LaAuS (space group R-3m) | r²SCAN+rVV10 | formation energy: -1.61 eV/atom